Calculated properties

According to r2SCAN, ScCr2Zn [P4/nmm, no. 129] has a volumetric mass density of 5.66 g cm⁻³, an energy relative to the most stable decomposition products of 64 meV per atom, an E_coh of 3.26 eV atom⁻¹ and a D(EF) of 0.35 per eV per atom.

According to r2SCAN, Fe3Pt [Fm-3m, no. 225] has a volumetric mass density of 11.59 g cm⁻³, an E_coh of 5.10 eV atom⁻¹ and a D(EF) of 0.577 per eV per atom.

At the r²SCAN+rVV10 level, Ruddlesden-Popper Ba3Zr2S7 [P4_2/mnm, no. 136] shows a volumetric mass density of 4.26 g cm⁻³, an energy relative to the most stable decomposition products of -1 meV per atom and an E_coh of 5.56 eV atom⁻¹.

According to r²SCAN+rVV10, germanium diselenide [C2/m, no. 12] (no spin) has a volumetric mass density of 4.79 g cm⁻³ and an E_coh of 3.43 eV atom⁻¹. When GeSe2 (amorphous) is measured, the density is 4.22 g/cm³. When GeSe2 (phase not stated) is measured, the cohesive energy is 3.14 eV per atom (heats of formation).

According to r²SCAN+U, Cu3V2O8 [P21/c] has a volumetric mass density of 4.68 g cm⁻³ and an energy relative to the most stable decomposition products of -3 meV per atom. Measurements on Cu3V2O8 (mcbirneyite, P-1) find a density of 4.5 g/cm³ (calculated from X-ray cell).

At the r2SCAN level, AgHf2BO6 [P2_1/c, no. 14] shows a volumetric mass density of 8.44 g cm⁻³, an energy relative to the most stable decomposition products of 84 meV per atom and an E_coh of 6.75 eV atom⁻¹.

According to r²SCAN+rVV10, CuGa2RhS5 [Cm, no. 8] has a volumetric mass density of 4.55 g cm⁻³, an energy relative to the most stable decomposition products of -3 meV per atom and an E_coh of 4.22 eV atom⁻¹.

At the r²SCAN+U level, ZnPtCrO3 [P3m1, no. 156] shows a volumetric mass density of 8.74 g cm⁻³, an energy relative to the most stable decomposition products of 82 meV per atom and a D(EF) of 0.08 per eV per atom.

According to r2SCAN, Si3B4 [C2/m, no. 12] has a volumetric mass density of 2.39 g cm⁻³, an energy relative to the most stable decomposition products of 56 meV per atom, an E_coh of 5.51 eV atom⁻¹ and a D(EF) of 0.03 per eV per atom.

According to r²SCAN+rVV10, ZnGaSe2 [Pmn2_1, no. 31] has a volumetric mass density of 5.17 g cm⁻³, an energy relative to the most stable decomposition products of 36 meV per atom and an E_coh of 3.25 eV atom⁻¹.

At the r2SCAN level, Cs3Bi2Cu3S6 [P2/c, no. 13] shows a volumetric mass density of 4.91 g cm⁻³, an energy relative to the most stable decomposition products of 72 meV per atom and an E_coh of 3.28 eV atom⁻¹.

According to r2SCAN, TiMo3Sn2 [P4/mbm, no. 127] has a volumetric mass density of 8.38 g cm⁻³, an energy relative to the most stable decomposition products of 150 meV per atom, an E_coh of 4.66 eV atom⁻¹ and a D(EF) of 0.61 per eV per atom.

At the r2SCAN level, Y3CuO5 [P31m, no. 157] shows a volumetric mass density of 4.96 g cm⁻³, an energy relative to the most stable decomposition products of 86 meV per atom and an E_coh of 6.61 eV atom⁻¹.

According to r2SCAN, Cu2TaAl [P21] has a volumetric mass density of 10.15 g cm⁻³, an energy relative to the most stable decomposition products of 44 meV per atom, an E_coh of 5.04 eV atom⁻¹ and a D(EF) of 0.45 per eV per atom.

According to r²SCAN+rVV10, TiRu2P3 [P2_1/c, no. 14] has a volumetric mass density of 6.83 g cm⁻³, an energy relative to the most stable decomposition products of 86 meV per atom, an E_coh of 5.65 eV atom⁻¹ and a D(EF) of 0.43 per eV per atom.

At the r2SCAN level, SrTiNb2N5 [C2/m, no. 12] shows a volumetric mass density of 5.50 g cm⁻³, an energy relative to the most stable decomposition products of -13 meV per atom, an E_coh of 6.18 eV atom⁻¹ and a D(EF) of 0.14 per eV per atom.

At the r2SCAN level, Cu2HfO3 [P6_3cm, no. 185] shows a volumetric mass density of 7.29 g cm⁻³, an energy relative to the most stable decomposition products of 112 meV per atom and an E_coh of 5.82 eV atom⁻¹.

According to r²SCAN+U, Sr3VO5 [Pnma, no. 62] has a volumetric mass density of 4.73 g cm⁻³ and an energy relative to the most stable decomposition products of 92 meV per atom.

At the r2SCAN level, Zn3InAlN4 [P2_1/c, no. 14] shows a volumetric mass density of 6.29 g cm⁻³, an energy relative to the most stable decomposition products of 51 meV per atom and an E_coh of 3.63 eV atom⁻¹.

At the r2SCAN level, NiPd3Cu2 [P4/mmm, no. 123] shows a volumetric mass density of 10.63 g cm⁻³, an energy relative to the most stable decomposition products of 19 meV per atom, an E_coh of 4.19 eV atom⁻¹ and a D(EF) of 0.58 per eV per atom.

According to r2SCAN, Zn2TiMoN4 [P3m1] has a volumetric mass density of 6.48 g cm⁻³, an E_coh of 4.71 eV atom⁻¹ and a D(EF) of 0.259 per eV per atom.

According to r²SCAN+rVV10, Zn2InO4 [P-1, no. 2] has a volumetric mass density of 5.73 g cm⁻³, an energy relative to the most stable decomposition products of 81 meV per atom and an E_coh of 4.04 eV atom⁻¹.

According to r2SCAN, Mg2RhH4 [Immm, no. 71] has a volumetric mass density of 3.46 g cm⁻³, an energy relative to the most stable decomposition products of 31 meV per atom, an E_coh of 2.96 eV atom⁻¹ and a D(EF) of 0.07 per eV per atom.

According to r2SCAN, Cu2GaGe [P3m1] has a volumetric mass density of 7.27 g cm⁻³, an energy relative to the most stable decomposition products of 48 meV per atom, an E_coh of 3.67 eV atom⁻¹ and a D(EF) of 0.18 per eV per atom.